Computed values

Compound; Space group; Method; Result
Ta3TiB8; P6/mmm, No. 191; r2SCAN meta-GGA; "electrons per atom (filled shells, Ti 3d) 2.9; band centre from the Fermi level (filled shells, Ti 3d) -3.68 eV; electrons per atom (filled shells, Ta 5d) 4.0; band centre from the Fermi level (filled shells, Ta 5d) -5.05 eV; electrons per atom (filled shells, B 2p) 2.5; band centre from the Fermi level (filled shells, B 2p) -6.57 eV"
NaTlS2; R-3m; r2SCAN meta-GGA; "energy above hull 6 meV/atom; cohesive energy 2.95 eV/atom; density 5.44 g/cm³; formation energy with spin-orbit coupling -0.670 eV/atom"
Ag2CoTi2S6; C2/m; r2SCAN meta-GGA; "electron mass (at 7° from the normal to the bc plane) 0.82 m_e; electron mass (along b) 2.6 m_e; electron mass (at 7° from c) 2.9 m_e"
WTaB2; Pmc2_1, No. 26; r2SCAN meta-GGA; "mean Bader charge (Ta) 1.35 e; mean Bader charge (W) 0.62 e; mean Bader charge (B) -0.99 e"
Zr2NbPt; P4/mmm; r2SCAN meta-GGA; "interband ε2 (0.5 eV) 81; interband ε2 (0.75 eV) 67; interband ε2 (1 eV) 49; interband ε2 (1.25 eV) 36; interband ε2 (1.5 eV) 29; interband ε2 (2 eV) 24"
ZnPd2Hf3; P4mm, No. 99; r2SCAN meta-GGA; "unscreened plasma energy of free electrons 3.18 eV; least unscreened plasma energy over polarisations 2.35 eV; lowest plasmon 13.18 eV; sunlight absorbed by an opaque piece 43 %; daylight through a 10 nm film 27 %; width of hyperbolic range 0.00 eV"
ScZr3; Pmm2; r2SCAN meta-GGA; "nearest neighbours (Sc–Zr) 3.17 Å; nearest neighbours (Zr–Zr) 3.17 Å"
ordered LaSe0.75S0.25; Cmmm, No. 65; r2SCAN+rVV10; resistivity times mean free path along worst axis 23.1 ×10⁻¹⁶ Ω m²
C16H11AgF2N3O2P; P-1, No. 2; r2SCAN+rVV10; "field gradient Vzz (Ag) -20.0 ×10²¹ V/m²; field gradient's asymmetry (Ag) 0.30; field gradient Vzz (P) -10.3 ×10²¹ V/m²; field gradient's asymmetry (P) 0.46"
ZrPdPt4; C2/m; r2SCAN meta-GGA; "plasma frequency 4.65 eV; rms Fermi velocity 4.87 ×10⁵ m/s; resistivity times mean free path 12.3 ×10⁻¹⁶ Ω m²; lowest plasma frequency 4.19 eV; highest plasma frequency 5.31 eV; resistivity times mean free path along best axis 10.4 ×10⁻¹⁶ Ω m²"
Ru2MgSi2; P4/mbm, No. 127; r2SCAN meta-GGA; "reflectance (450 nm) 48 %; reflectance (550 nm) 49 %; reflectance (633 nm) 47 %; reflectance (650 nm) 47 %"
CdS2H2; P-1, No. 2; r2SCAN+rVV10; "mean Bader basin volume (Cd) 21.1 Å³; mean Bader basin volume (H) 6.4 Å³; mean Bader basin volume (S) 28.9 Å³"